Calculated properties

La6Co2Pd (P-31c)
functional: DFT-HSE06
theoretical VBM–CBM gap: 0.00 eV

beta-krypton difluoride (P4₂/mnm), pressure: 8 GPa
functional: HSE06+D3
theoretical VBM–CBM gap: 4.67 eV

carbon ditelluride (Pnma)
functional: DD-PBE0+SOC
theoretical VBM–CBM gap: 1.34 eV

Ba₂TiSnO₆ (Fm3̄m)
functional: SCAN+rVV10
theoretical VBM–CBM gap: 3.45 eV

Y2ZrIr3 (P4/mmm)
functional: LAK
theoretical VBM–CBM gap: 0.00 eV

spinel GeFe₂O₄, biaxially strained by -3% in the (111) plane
functional: DFT-r2SCAN
theoretical VBM–CBM gap: 0.00 eV
measured: unstrained GeFe2O4 (spinel, Fd-3m): optical gap = 2.3 eV (single crystal, approximate, optical absorption edge)

SiHBr3 (P63), at 4 GPa
functional: HSE06+D3
theoretical VBM–CBM gap: 5.53 eV

C₇H₆IN₃O₄S₂ (P1)
functional: rVV10
theoretical VBM–CBM gap: 3.12 eV